Computed values

Hf diffusing by the vacancy mechanism in NbN in P-6m2 (replacing niobium, with a niobium-site vacancy as its partner) was studied in r²SCAN (remark: not checked against measurements), where its vacancy–solute binding energy, positive for attraction equals 0.38 eV. The reaction As-Se + HCl → As-Cl + H-Se of one molecule with one As-Se bond in non-crystalline As2Se3 (single typical site: bond length 2.42 Å, As under attack with 3 Se neighbors, departing Se with 2 As neighbors and a bond angle of 100°) was studied in r2SCAN on r2SCAN+rVV10 geometries (remark: not checked against measurements; a learned potential made the glass), where its energy of the unreacted molecule adjacent to the bond vs. the isolated molecule and guest-free glass equals 1.08 eV. The ligand transfer F* + In(CH3)3 → CH3* + InF(CH3)2, which hands CH3 to a top Mg atom (originally bonded to 5 F) on MgF2(110) slab (surface area of 1.58 nm² per cell) was studied in HSE06-D3(BJ)//r2SCAN+rVV10 (remark: r2SCAN+rVV10 missed its lab check on barriers; no saddle was found; the ligand ends on another atom), where its activation energy Ea, referenced to the adsorbed state equals 2.85 eV. A C atom (in C4H10AlO; bonded to H, O and 2 C) of the adsorbed product of the step AlMe2(OiPr) → AlMe(OiPr)* + Me* on bare, unpassivated (100) TiN (surface coverage 0.86 nm⁻²) was studied in PBEsol ΔSCF on r2SCAN+rVV10 geometries (remark: its lab check passed, but had no case like this; the program warned about the relaxation's electronic state; the product may have lower forms; the hole is probably overscreened in this small cell), where its C 1s binding energy (referenced to the Fermi level, calibrated to one measured line) equals 287.43 eV. Within transition-state theory on r2SCAN+rVV10, the etch step (*N)2(*NH)SiF + HF(g) + HF(g) → (*N)(*NH)SiF2 + *NH + HF(g) (HF breaking the Si-N back bond (to *N), with a second HF as the proton's relay) on β-Si3N4(0001) with 6.0 × 10¹⁴ F/cm² and 6.0 × 10¹⁴ NH/cm² (simulation cell of 1.50 nm²) (remark: this method missed its lab check on barriers; the saddle may be that of another motion) is found to have a log10 of the rate constant in s⁻¹ for reaction from the adsorbed state at 25 °C of -3.8, a log10 of the rate constant in s⁻¹ for reaction from the adsorbed state at 250 °C of 2.7 and a log10 of the rate constant in s⁻¹ for reaction from the adsorbed state at 600 °C of 6.1. Within r²SCAN, the Be–vacancy complex (BeAl–VAs) in AlAs (charge +2, C3v symmetry, further mode above the host's phonon bands: the only one, largest on an Al with 3 As as neighbours) is found to have a harmonic frequency of 418 cm^-1. Within HSE, the Ga–vacancy complex (GaAl–VAl) in AlN (charge -1, spin 1, about C1 symmetry, nucleus: N with 3 Al at 1.80 to 1.82 Å, 3.45 Å from the atom with the most spin) is found to have a smallest-magnitude principal value of the ¹⁴N hyperfine tensor of 0.97 MHz, an intermediate-magnitude principal value of the ¹⁴N hyperfine tensor of 1.36 MHz, a largest-magnitude principal value of the ¹⁴N hyperfine tensor of 7.89 MHz and a core-polarization contribution to the ¹⁴N isotropic hyperfine coupling constant of -2.32 MHz. Ru replacing Sn (RuSn) in inverse spinel Zn2SnO4 in P4122 was studied in DD-RSH-CAM (remark: not converged with the cell's size; less sure for a partly filled d or f shell; the carriers may be the host's own; a charge may not be stable; the host's gap may be too wide), where its double donor level (2+/+) above Ev equals 0.78 eV and its double donor level (2+/+) below Ec equals 4.00 eV. Ca on Al's site in Ga3AlP4 in P-43m (an ordered alloy) was studied in r²SCAN, where its number of unpaired electrons per defect of charge 0 equals 1 and its number of unpaired electrons per defect of charge -1 equals 0.0. the second transition state in the aqueous cleavage of the Si-O bond of Si(OH)3-OC(O)CH3 (a cluster model of deposited SiO2) by HF2⁻ (3 further explicit waters, etchant at 1 mol/L, associative path; at this point: Si-O breaks and H transfer) was studied in B3LYP-D4/C-PCM, where its d(Si–O) for the bond to the leaving group equals 2.292 angstrom and its modulus of the imaginary frequency ωi equals 142 cm^-1. Within r2SCAN+rVV10//rev-vdW-DF2, the reaction CO* → C* + O* on Mo(110) precovered with 2.3 acac per nm² (1.75 nm² cell, acac: acetylacetonate) (remark: the same calculation in rev-vdW-DF2 missed its lab check on clean surfaces' barriers; the layer has a lower arrangement that the search missed) is found to have an activation barrier relative to the adsorbed reactant of 0.92 eV and a reverse activation energy relative to the separately adsorbed products of 2.97 eV. A W atom (in Cl4W; bonded to 4 Cl, and to 4 Cu of the surface) of the adsorbed product of the step WCl5 → WCl4* + Cl* on pristine copper (111) substrate (surface coverage 1.14 nm⁻²) was studied in r2SCAN ΔSCF on r2SCAN+rVV10 geometries (remark: not checked against measurements; may be in another magnetic state; the product may have lower forms; less sure for a transition metal in a compound), where its EB(W 4f7/2) + Φ(adsorbate-free surface) − EB(W 4f7/2 of W bonded to 6 F in gas-phase WF6) equals -9.63 eV, its tungsten 4f7/2 chemical shift (initial-state part, relative to tungsten bonded to 6 F in WF6 vapour, after adding the work function of the surface without adsorbates) equals -4.25 eV and its final-state (FS) term of the W 4f7/2 CLS (ref. W bound to 6 F in WF6 gas, adsorbate-free surface WF added) equals -5.38 eV.